First-principles data

Q: What does DFT-r2SCAN give for CdHg2S4Zn (Ama2, No. 40)?
A: The conduction-band effective mass is 0.09 m_e.

Q: What does DFT-r2SCAN give for wurtzite cadmium(II) selenide (P6_3mc, No. 186) (+2.4% uniaxial strain parallel to [1-100])?
A: The conduction-band effective mass is 0.10 m_e.
As measured, unstrained CdSe (wurtzite, P63mc) has an electron mass of 0.13 m_e (300 K).

Task: estimate the MS0 result for H6LuRh (R-3m, No. 166).
Answer: conduction-band effective mass 0.54 m_e

Q: What does MS-B86bl give for diarsenic triselenide (C2/m, No. 12) (under 3 GPa pressure)?
A: The conduction-band effective mass is 0.14 m_e.
Measurements on As2Se3 (phase not stated) at ambient pressure find an electron mass of 0.36 m_e.